## monoclinic TiSnSe3 (P21/m, #11)
r2SCAN+rVV10 results
ΔE_f: -0.89 eV per atom

## orthorhombic CaMg2Ti2O7 (Cmc21, #36)
DFT (r2SCAN) results
electric field gradient (EFG) V_zz at calcium nuclei: -2.43 ×10²¹ V/m²
Ca quadrupolar asymmetry parameter η_Q: 0.95
absolute value of eQV_zz/h at the calcium nucleus: 2.40 MHz
highest-frequency Ca NQR line: 0.465 MHz
electric field gradient (EFG) V_zz at magnesium nuclei: -1.39 ×10²¹ V/m²
Mg quadrupolar asymmetry parameter η_Q: 0.69

## rhombohedral KLi6PtO6 (R-3m, #166)
hybrid DFT (HSE06) results
calculated electronic band gap: 0.00 eV

## Yb2MgS4 (Fd-3m)
DFT (r2SCAN) results
first-neighbor distance r(Mg–S): 2.47 Å
first-neighbor distance r(Yb–S): 2.70 Å

## monoclinic Pr2Br5 (P21/m, #11)
r2SCAN+rVV10 shifted to the HSE06 gap results
n_∞: 2.33
high-frequency relative permittivity: 5.43
n at 589 nm: 2.41
Δn(λ → ∞): 0.318
birefringence value (Δn) at λ = 589 nm: 0.951
threshold energy for direct absorption of 1 per micrometer: 1.13 eV

## tetragonal LaCuGa5 (P4/mmm, #123)
DFT (r2SCAN) results
spectral extent of optical hyperbolicity: 0.00 eV
average imaginary part of the interband relative permittivity (800–2500 nm): 53

## rhombohedral BaHfSb2 (R-3m, #166)
r2SCAN+rVV10 results
plasma energy: 2.18 eV
√⟨v_F²⟩: 5.79 ×10⁵ m/s
interconnect figure of merit ρλ: 60.9 ×10⁻¹⁶ Ω m²
ω_p,min: 1.95 eV
ω_p,max: 2.29 eV
resistivity scaling figure of merit ρλ for the best axis: 55.6 ×10⁻¹⁶ Ω m²

## tetragonal Ca2PdPt3Ge4 (P-4m2, #115)
DFT (r2SCAN) results
Fermi-level density of states g(E_F) in the presence of SOC: 0.42 per eV per atom

## monoclinic Ca3CmTi4O12 (Pm, #6)
r2SCAN+U results
ρλ product along the least favorable axis: 60.6 ×10⁻¹⁶ Ω m²
degree of transport spin polarisation: -100 %

## monoclinic Ni2Zn (C2/m, #12)
DFT (r2SCAN) results
ρλ product along the least favorable axis: 10.1 ×10⁻¹⁶ Ω m²
degree of transport spin polarisation: 34 %

## monoclinic Ca6As3P (P21/c, #14)
r2SCAN+rVV10 results
Bader volume averaged over Ca sites: 16.0 Å³
Bader volume averaged over As sites: 49.3 Å³
Bader volume averaged over P sites: 42.6 Å³

## AgSn2Se4 (I-4)
r2SCAN+rVV10 results
ΔE_f: -0.29 eV per atom

## tetragonal BiIn2Te4 (P4/nnc, #126)
r2SCAN+rVV10 results
n-type DOS effective mass: 0.57 m_0
effective density of states in the conduction band at 300 K: 1.1e+19 cm⁻³
gap to the next-higher conduction band: 0.00 eV
hole eff. mass: 0.51 m_0
hole density-of-states effective mass: 1.1 m_0
300 K effective density of valence-band states N_V: 2.8e+19 cm⁻³

## monoclinic La3Pt4Al2 (C2/m, #12)
DFT (r2SCAN) results
colour parameter L*: 76
CIELAB red-green coordinate a*: 4
b*: 7
CIELAB chroma: 8

## tetragonal BaRhZn2In (P4/mmm, #123)
DFT (r2SCAN) results
average net Bader charge per Ba atom: 1.22 e
average net Bader charge per Rh atom: -1.10 e
average net Bader charge per Zn atom: -0.04 e
average net Bader charge per In atom: -0.04 e

## triclinic Ni7Pt2Cu (P-1, #2)
r2SCAN + SOC results
magnetic anisotropy constant K: 4.79 MJ/m³
magnetic anisotropy energy (MAE): 0.50 meV per magnetic atom
magnetocrystalline anisotropy field μ₀H_A: 21 T
magnetic hardness parameter: 4.23
theoretical maximum energy product: 67 kJ/m³
total spin magnetisation (μ₀M_spin): 0.58 T

## fresnoite-type Cs2V3O8
r2SCAN+U results
average net Bader charge per Cs atom: 0.90 e
average net Bader charge per V atom: 2.23 e
average net Bader charge per O atom: -1.06 e

## tetragonal TaRu3Si2 (P4/mmm, #123)
DFT (r2SCAN) results
electric field gradient (EFG) V_zz at tantalum nuclei: 11.7 ×10²¹ V/m²
Ta quadrupolar asymmetry parameter η_Q: 0.00
absolute value of eQV_zz/h at the tantalum nucleus: 894 MHz
highest-frequency Ta NQR line: 191 MHz
electric field gradient (EFG) V_zz at silicon nuclei: -0.68 ×10²¹ V/m²
Si quadrupolar asymmetry parameter η_Q: 0.00

## monoclinic C18H10S2 (P21/c, #14)
r2SCAN+rVV10 results
n-type DOS effective mass: 8.9 m_0
effective density of states in the conduction band at 300 K: 6.7e+20 cm⁻³
gap to the next-higher conduction band: 0.00 eV
hole eff. mass: 18 m_0
hole density-of-states effective mass: 13 m_0
300 K effective density of valence-band states N_V: 1.2e+21 cm⁻³

## NaAgHgBr4 (Imma)
r2SCAN + SOC results
spin splitting of the valence band: 0.00 meV
valence-band spin-splitting constant: 0.00 eV Å
spin splitting Δ_CB: 0.00 meV
linear spin-splitting coefficient of the conduction band: 0.00 eV Å

## Zn2MnCl6 (C2/c)
r2SCAN+U+rVV10 results
absolute value of eQV_zz/h at the manganese nucleus: 9.95 MHz
highest-frequency Mn NQR line: 2.78 MHz

## BaMgAsF (P4/nmm)
hybrid DFT (HSE06) results
calculated electronic band gap: 2.20 eV

## orthorhombic Hf2AlGe3 (Amm2, #38)
DFT (r2SCAN) results
PDOS(E_F) of hafnium 5d orbitals per eV per atom of Hf: 0.42
PDOS(E_F) of aluminum 3p orbitals per eV per atom of Al: 0.12
PDOS(E_F) of germanium 4s orbitals per eV per atom of Ge: 0.014
PDOS(E_F) of germanium 4p orbitals per eV per atom of Ge: 0.10

## tetragonal SmTiGe (P4/nmm, #129)
DFT (r2SCAN) results
remark: 4f moments left out
volume dependence of the magnetic moment, ∂ln m/∂ln V: 0.42
B: 84.2 GPa